Crystal	Space group	Functional	Remark	Result
GaIn5P4As2	P3m1, No. 156	r²SCAN+rVV10	-	direction-averaged hole mass mh (harmonic mean) 0.136 m₀
HgSnSrO2I2	Cm, No. 8	r2SCAN meta-GGA	-	direction-averaged hole mass mh (harmonic mean) 0.913 m₀
ordered Mg0.25Zn0.75Se0.25Te0.5S0.25	Pm, No. 6	r²SCAN+rVV10	-	direction-averaged hole mass mh (harmonic mean) 0.310 m₀
LuBS3	C2/m, No. 12	r2SCAN meta-GGA	-	direction-averaged hole mass mh (harmonic mean) 0.746 m₀
SnRaCl3F3	P1, No. 1	MVS	doubtful	direction-averaged hole mass mh (harmonic mean) 6.280 m₀
Pb4MgTe2S2Se	C2/m, No. 12	GGA-PBEsol	-	direction-averaged hole mass mh (harmonic mean) 0.166 m₀; Voigt–Reuss–Hill shear modulus 24.03 GPa; modulus of elasticity (Hill average) 62.22 GPa; highest Γ-point phonon frequency of the simulation cell 230.6 1/cm; Poisson's ratio (Voigt–Reuss–Hill average) 0.295; isotropic aggregate VP 3.310 km s⁻¹
InAl2P2Bi	Cm	GGA-PBEsol	doubtful	direction-averaged hole mass mh (harmonic mean) 0.333 m₀
MgGe2S2Se	Immm, No. 71	GGA-PBEsol	-	direction-averaged hole mass mh (harmonic mean) 0.136 m₀